{"formula": "amorphous HfO2 with 6.7 OH per nm², then modified (added HCl: 3.3 per nm²)", "case": "recoil ejection of HfCl(OH2) from the surface, kick along the outward normal to the group fragment of 1 Hf, 1 Cl, 1 O and 2 H as a whole, which has 5 Hf-O bonds to the surface and whose Hf lies 2.37 Å below the highest atom, 1.19 nm² cell at 0 K", "xc": "r2SCAN", "remark": "a learned potential made the glass", "pre-recoil average Bader net charge of the oxygen atoms bonded to it [e]": -1.32}